Calculated properties

crystal  symmetry  theory  result
monoclinic As1 Se2  C2  r2SCAN+rVV10  compression modulus 19 GPa
monoclinic Al2 Ca3 Ge4  C2/m  r2SCAN  imaginary dielectric function ε2 (interband only) at 0.5 eV 23; imaginary dielectric function ε2 (interband only) at 0.75 eV 12; imaginary dielectric function ε2 (interband only) at 1 eV 7.4; imaginary dielectric function ε2 (interband only) at 1.25 eV 4.7; imaginary dielectric function ε2 (interband only) at 1.5 eV 5.5; imaginary dielectric function ε2 (interband only) at 2 eV 14
monoclinic Cs3 Ge1 S3  C2/m  r2SCAN+rVV10  dNN(Ge–S) 2.24 Å; dNN(Cs–S) 3.44 Å
rhombohedral Ce3 Li3 Pa1 S8  R-3m  r2SCAN  electron eff. mass (ab plane) 3.4 m₀; electron effective mass along [001] 1.5 m₀